DFT results

compound & space group & observed & method & formation energy [eV per atom] \\
\hline
Fe1 Ga2 Ti6 & #189 & - & r2SCAN & -0.31 \\
tricopper silicide & #44 & Cu3Si (phase not stated): formation enthalpy = -13.6 kJ/mol & r2SCAN & -0.01 \\
Ca1 O4 Yb2 & #62 & - & r2SCAN & -3.36 \\
Ag5 Zn3 & #65 & - & r2SCAN & -0.02 \\